Calculated properties

ωB97X-D3(BJ) gives an intermediate in the gas-phase exchange of ligands between TiI4 and Ga(CH3)3 to give Ti(CH3)I3 and Ga(CH3)2I (2S+1 = 1, both reactant-side and product-side bonds present) an entropy at 298 K and 1 bar relative to the separated reactants of -178.0 J/(mol K), a Ti-Ga distance (additional bond between the two reactants) of 2.76 Å, a Ti-Ga Mayer bond order (additional bond between the two reactants) of 0.23, a Ti-C distance (additional bond between the two reactants) of 3.00 Å, a Ti-C Mayer bond order (additional bond between the two reactants) of 0.13 and a total Hirshfeld charge on the first reactant's atoms of -0.05 e.
rev-vdW-DF2 gives the reaction CH3CH* → CH3* + CH* on Si/Ti-terminated C54-TiSi2(131) (axes a < b < c) (remark: this method missed its lab check) an activation barrier from the adsorbed reactant of 1.29 eV.
PBEsol ΔSCF on r2SCAN+rVV10 geometries gives a C atom (in C5H2F6O2; bonded to 3 F and C; one of 2 alike) of reacted hexafluoroacetylacetone (enol) (turned into C5H3F6O3 (with OH from the slab, on Ge)) on Ge(100)-(2×1) with every dimer capped by one OH and one H, the OH groups aligned on one side of the row (surface concentration Γ = 0.78 nm⁻²) (remark: not checked against measurements; other products may be lower) a core-level C 1s binding-energy shift (relative to C bonded to 3 F and C in gaseous Hhfac, a mean over 2 such atoms) of -2.23 eV.
RPBE on rescaled r2SCAN geometries gives P in an interstitial position in PtAl2 in Fm-3m (kick-out configuration with P on the Pt site, in equilibrium with 1 bar P2, provided no compound precipitates) (remark: not checked against measurements; the lowest interstitial has a host atom off its site, which may take a high barrier to reach; in the undisturbed crystal it would dissolve less, bind to vacancies much more strongly and perhaps move faster; beyond the dilute limit, so only a formal value) a log10 of the solubility in P atoms per host atom (100 °C) of 2.1, a log10 of the solubility in P atoms per host atom (400 °C) of -0.6 and a log10 of the solubility in P atoms per host atom (800 °C) of -1.8.
r²SCAN predicts that a Zn atom (bonded to 4 O; to 5 O without the defect; 2.49 Å from the defect) at an O vacancy holding two H (charge +2; as one H on metal and a hydroxyl; the missing O was bonded to 3 In and 1 Zn; nearest metals In at 2.2 Å, In at 2.4 Å, Zn at 2.5 Å, In at 3.1 Å and In at 3.2 Å) in amorphous In-Ga-Zn oxide (In:Ga:Zn = 1:3:6) (remark: not checked against measurements; a learned potential made the glass; without the cell's charged background, about 0.2 eV higher per unit of positive charge; with the core hole its sign may differ) has an initial-state Zn 1s binding-energy shift (relative to its element's mean in the defect-free film) of 0.45 eV and an initial-state Zn 1s binding-energy shift (relative to the same atom without the defect) of 0.24 eV.
HSE06 ΔSCF on r2SCAN+rVV10 geometries predicts that a Si atom (in C6H18SbSi2Zn; bonded to 3 C and Sb; one of 2 alike) of the adsorbed product of the step O-ZnCl* + Sb(SiMe3)3 → O-Zn(Sb(SiMe3)2)* + SiMe3Cl (earlier: ZnCl2 binds at O-H and loses Cl as HCl) on α-cristobalite SiO2(101) surface with 4.9 single silanol groups per nm² (surface concentration Γ = 0.61 nm⁻²) (remark: not checked against measurements; the product may have lower forms; less sure, as electrons probably drifted into a level that the hole pulls down) has a core-level Si 2p3/2 binding-energy shift (relative to Si bonded to 3 C and Sb in gaseous Sb(SiMe3)3) of 0.08 eV.
rev-vdW-DF2 predicts that the reaction HCOOH* → HCO* + OH* on Ru(10-15) precovered with 1.2 dmbd per nm² (1.69 nm² cell, dmbd: 2,3-dimethylbutadiene) (remark: this method missed its lab check on clean surfaces' barriers; any barrier to entering the layer is left out) has an energy of the transition state relative to the gas-phase reactant of -0.91 eV.
PBEsol on HSE06 geometries gives a Sn atom occupying a Ga lattice site adjacent to a Mn atom occupying a Ga lattice site in α-GaN (net charge +1, spin quantum number 2, approx. C1 local symmetry) a net spin on all the Ga atoms of 0.14 electrons, a net spin on all the Mn atoms of 3.54 electrons, a net spin on all the N atoms of 0.30 electrons and a net spin on all the Sn atoms of 0.01 electrons.
optB88-vdW on rev-vdW-DF2 geometries predicts that an ordered monolayer of the amine C18H39N (R-NH2 → RNH2*, R = octadecyl) on bare (111)-oriented iridium surface (packing density 5.24 molecules/nm², 1 per supercell) (remark: this kind of calculation missed its lab check; such changes were mostly too negative; noisy by about 0.05 eV) has a change in work function on coating of -3.66 eV.
binary-encounter-Bethe (BEB) theory on G0W0 levels//ωB97X-D3(BJ) gives gaseous CoF(iPr-amd) (name: (N,N'-diisopropylacetamidinato)fluorocobalt) (remark: not checked against measurements) a peak total electron-impact ionization cross section of 30.4 Å² and an electron energy at the peak of the ionization cross section of 84 eV.
r²SCAN gives the V_N–He complex in TiAlN2 in I4_1/amd (remark: not checked against measurements) a log10 of the vacancies per host atom needed to trap half of the He (100 °C) of -20.3, a log10 of the vacancies per host atom needed to trap half of the He (400 °C) of -11.5 and a log10 of the vacancies per host atom needed to trap half of the He (800 °C) of -7.4.
r2SCAN with HSE06 band edges gives a Rh atom occupying a Cu lattice site in Cu2O in Pn-3m a zero phonon line (electron capture at charge +1) of 1.21 eV, a relaxation energy (electron capture at charge +1) of 0.09 eV and an emission width at 300 K (electron capture at charge +1) of 0.16 eV.